Fe3Co4Ge2 [P-3m1], dilute Cd solute by r²SCAN -> Cd solution enthalpy 1.42 eV, dissolution energy of cadmium at saturation 1.42 eV, Cd-induced volume change per dopant atom 6.7 Å³
V3SiC [Cmcm], dilute Cd solute by r²SCAN -> Cd solution enthalpy 1.65 eV, dissolution energy of cadmium at saturation 1.65 eV, Cd-induced volume change per dopant atom 7.9 Å³
cubic TaRu₃ [Pm3̄m], single cadmium impurity atom by r²SCAN -> Cd solution enthalpy 0.72 eV, dissolution energy of cadmium at saturation 0.81 eV, Cd-induced volume change per dopant atom 4.6 Å³
monoclinic HfTa₅C₆ [C2/m], single cadmium impurity atom by r²SCAN -> Cd solution enthalpy 3.68 eV, dissolution energy of cadmium at saturation 3.68 eV, Cd-induced volume change per dopant atom 2.4 Å³